Computed values

Compound  Symmetry  Functional  Result
In₄GaAsSb₄  R3m  PET-OMat-S (machine-learned potential)  elastic tensor component C44 16.31 GPa; Hill-averaged Poisson ratio 0.291; empirical Vickers hardness estimate 2.848 GPa; polycrystalline longitudinal elastic wave velocity vl 3.461 km/s; vt (polycrystal) 1.878 km/s; θD from the mean sound velocity 192.8 K
Rb2PbSe2O8  R-3m  MACE-MPA-0 (machine-learned potential)  elastic tensor component C44 14.06 GPa; Hill-averaged Poisson ratio 0.295; polycrystalline longitudinal elastic wave velocity vl 3.114 km/s; vt (polycrystal) 1.679 km/s; θD from the mean sound velocity 214.6 K
Ba₄PbTe₅  I4/mmm  PET-OMat-S (machine-learned potential)  elastic tensor component C44 10.21 GPa; Hill-averaged Poisson ratio 0.264; polycrystalline longitudinal elastic wave velocity vl 3.051 km/s; vt (polycrystal) 1.729 km/s; θD from the mean sound velocity 163.5 K
Sr₂MgN₆C₆O₆  R3̄  MACE-MPA-0 (machine-learned potential)  elastic tensor component C44 13.48 GPa; Hill-averaged Poisson ratio 0.298; polycrystalline longitudinal elastic wave velocity vl 5.998 km/s; vt (polycrystal) 3.217 km/s; θD from the mean sound velocity 480.6 K